Formula, Case, Theory, ⟨dNN⟩ [Å], Thickness between the outermost atoms [Å], Separation between a replacement atom and the closest atom in the rest of the thin film [Å]
InPtSr, "film, in (001) orientation,, ~14 Å thick, indexed on the ordered crystal's axes, outermost Pt replaced by Au", GGA-PBEsol, 2.792, 12.90, 2.669